## HfCl4 adsorbed on α-cristobalite SiO2(101) with 4.9 Si-H per nm², coverage 0.61 per nm², intact
r²SCAN+rVV10 results
minimum nonbonded Hf(ads)···O(surf) distance: 3.60 Å
maximum adsorption-induced Hf–Cl bond length change: 0.010 Å